DFT results

Sc4Nb4F27 (P-1); DFT-r2SCAN; net magnetic moment: 0.00 μB/atom